{"compound": "monoclinic Rb3S6Y2Zr", "space_group": "C2/m", "method": "r2SCAN+rVV10", "formation enthalpy [eV per atom]": -2.01}
{"compound": "LiCdScF6", "space_group": "P-31c", "method": "r2SCAN", "mean Bader effective charge Q_B of Li [e]": 0.92, "mean Bader effective charge Q_B of Cd [e]": 1.55, "mean Bader effective charge Q_B of Sc [e]": 2.24, "mean Bader effective charge Q_B of F [e]": -0.79}
{"compound": "monoclinic C6H14Mn2N2O10P2", "space_group": "P21/c", "method": "r2SCAN+rVV10", "N 2p orbital occupancy per atom": 3.1, "occupied N 2p band centre relative to the VBM [eV]": -8.33, "H 1s orbital occupancy per atom": 0.6, "occupied H 1s band centre relative to the VBM [eV]": -6.79, "Mn 3d orbital occupancy per atom": 5.2, "occupied Mn 3d band centre relative to the VBM [eV]": -1.59}
{"compound": "triclinic AuBr6Tl", "space_group": "P-1", "method": "r2SCAN+rVV10", "energy above the convex hull [meV/atom]": 33, "E_coh per atom [eV per atom]": 2.22, "ρ_calc [g/cm³]": 5.74, "formation energy E_f calculated with spin–orbit coupling (SOC) [eV per atom]": -0.335}